Q: What does DFT (PBEsol) give for a neutral Na antisite on the Sn site (3-fold site) in KNaSn₂Cl₆ (space group R3) (30-atom cell, from the pure elements)?
A: The defect formation energy is -1.04 eV.